At the MS-B86bl level, orthorhombic Al2Ti in Cmmm (-3% (100) biaxial strain) shows a density of states within about 0.2 eV of the Fermi energy of 0.440 states/eV per atom, a strain energy per atom of 23.18 meV per atom and an average in-plane stress (tensile positive) of -7.715 GPa.

At the PBEsol level, tetragonal Co3Ga4V in P4/mmm shows a density of states within about 0.2 eV of the Fermi energy of 0.588 states/eV per atom, a VRH shear modulus G of 82.27 GPa, a modulus of elasticity (Hill average) of 215.5 GPa, an elastic constant C11 of 276.7 GPa, an elastic constant C12 of 133.6 GPa and an elastic constant C13 of 163.1 GPa.

According to r2SCAN, tetragonal CaYZn in I4mm has a density of states within about 0.2 eV of the Fermi energy of 0.891 states/eV per atom, an average Fermi velocity of 2.827 10⁵ m/s, an unscreened plasma energy averaged over polarisation directions of 2.977 eV, a basal-plane Drude plasma energy ħω_p of 2.969 eV, a bare c-axis plasma frequency ωp,c of 2.994 eV and a directionally averaged resistivity–mean free path product of 19.59 10⁻¹⁶ Ω m².

According to HSE12s, cubic P3Sc4Se in Pm-3m (lattice parameters set to Sc4As3Se values) has a density of states within about 0.2 eV of the Fermi energy of 0.187 states/eV per atom.

At the optB86b-vdW level, monoclinic Ag2CrS4Ti in P2/m shows a density of states within about 0.2 eV of the Fermi energy of 0.345 states/eV per atom, a spin polarization P close to the Fermi level of -64.90 % and a largest on-site spin moment of 2.617 Bohr magnetons.

At the PBEsol level, Ti2AlN in P63/mmc (-2% uniaxial strain along [1-100]) shows a density of states within about 0.2 eV of the Fermi energy of 0.457 states/eV per atom, a strain energy per atom of 4.955 meV per atom and an applied uniaxial stress (σ > 0 for tension) of -6.158 GPa.

At the r²SCAN+SOC level, hexagonal Ru3Zn in P-6m2 (+1% (10-10) biaxial strain) shows a density of states within about 0.2 eV of the Fermi energy of 0.565 states/eV per atom and an average Fermi velocity of 5.126 10⁵ m/s.

According to HSE06, MnRuPdAl in F-43m (remark: not the ground state) has a density of states within about 0.2 eV of the Fermi energy of 0.388 states/eV per atom, a spin polarization P close to the Fermi level of 35.89 %, a VRH shear modulus G of 90.29 GPa, a modulus of elasticity (Hill average) of 230.6 GPa, an elastic constant C11 of 270.8 GPa and an elastic constant C12 of 123.4 GPa.

At the r²SCAN+SOC level, orthorhombic Co2PbSn3 in Fmm2 (2 GPa) shows a density of states within about 0.2 eV of the Fermi energy of 0.485 states/eV per atom.

At the MVS level, Ga3P2Bi in P3m1 (on the lattice of Ga3P2Sb) shows a density of states within about 0.2 eV of the Fermi energy of 0.038 states/eV per atom.

According to WC, Ti2NbSn in P4/mmm has a density of states within about 0.2 eV of the Fermi energy of 0.737 states/eV per atom and an average Fermi velocity of 3.534 10⁵ m/s.

According to rVV10, monoclinic ordered AuBr1.5Cl0.5 in Pm (2 GPa) has a density of states within about 0.2 eV of the Fermi energy of 0.710 states/eV per atom.

According to r2SCAN, tetragonal MgSiSr in P4_2/mmc has a density of states within about 0.2 eV of the Fermi energy of 0.143 states/eV per atom.

At the WC level, orthorhombic AgMo in Amm2 shows a density of states within about 0.2 eV of the Fermi energy of 0.668 states/eV per atom.

At the LDA (VWN) level, hexagonal AsLaPt in P6_3/mmc (remark: doubtful) shows a density of states within about 0.2 eV of the Fermi energy of 0.337 states/eV per atom.

At the r2SCAN level, orthorhombic CuRhW2 in Pmm2 shows a density of states within about 0.2 eV of the Fermi energy of 0.621 states/eV per atom, an average Fermi velocity of 4.375 10⁵ m/s, an unscreened plasma energy averaged over polarisation directions of 5.245 eV and a directionally averaged resistivity–mean free path product of 9.329 10⁻¹⁶ Ω m².

According to rev-vdW-DF2, cubic molybdenum diarsenide (MoAs2) in Fd-3m has a density of states within about 0.2 eV of the Fermi energy of 0.835 states/eV per atom.

At the MS-PBEl level, orthorhombic CrTa3 in Immm (lattice parameters set to V3Cr values) shows a density of states within about 0.2 eV of the Fermi energy of 0.694 states/eV per atom and an average Fermi velocity of 5.741 10⁵ m/s.

According to vdW-DF3-opt1, orthorhombic AuHf in Pmma has a density of states within about 0.2 eV of the Fermi energy of 1.026 states/eV per atom and an average Fermi velocity of 3.431 10⁵ m/s.

According to LDA (VWN), MgAg2Cu in I4/mmm (+2.4% biaxial strain in the (110) plane, other dimensions held) has a density of states within about 0.2 eV of the Fermi energy of 0.304 states/eV per atom and an average Fermi velocity of 12.06 10⁵ m/s.

According to r2SCAN, cubic GeLa3 in Pm-3m (lattice parameters set to La3Sn values) has a density of states within about 0.2 eV of the Fermi energy of 1.297 states/eV per atom, an unscreened plasma energy averaged over polarisation directions of 4.358 eV and a directionally averaged resistivity–mean free path product of 10.90 10⁻¹⁶ Ω m².

According to r²SCAN+rVV10, tetragonal CuNiZn2 in P4/mmm has a density of states within about 0.2 eV of the Fermi energy of 0.382 states/eV per atom and an average Fermi velocity of 6.984 10⁵ m/s.

According to HSE06, rhombohedral Au3InSc4 in R-3m (3 GPa) has a density of states within about 0.2 eV of the Fermi energy of 0.485 states/eV per atom.

According to MN15-L, cubic Pt3V in Pm-3m (uniaxial [111] strain of +2%) has a density of states within about 0.2 eV of the Fermi energy of 1.026 states/eV per atom, a spin polarization P close to the Fermi level of 67.43 % and a largest on-site spin moment of 2.060 Bohr magnetons. Measurements on unstrained Pt3V (phase not stated) find an ordered moment of 1 μB (for V, 1.7 K, atomically ordered).